Crystal	System	Functional	Remark	ETS − E(separated reactants) [eV]	Activation energy from the adsorbed state [eV]
amorphous SiO2 with 4.1 OH/nm²	reaction [CH3O3S]* + HfCl4 → Cl* + [CH3O3S]HfCl3 at a full inhibitor layer of methanesulfonic acid (bound by MeSO3H + OH* → CH3SO3* + H2O; 3.4 per nm²), less one molecule per cell,, cell footprint 1.45 nm²	ωB97M-V//r2SCAN+rVV10	not checked against measurements; an unconfirmed saddle; one patch of a glass that a learned potential made; the slab has a lower form	-0.42	0.99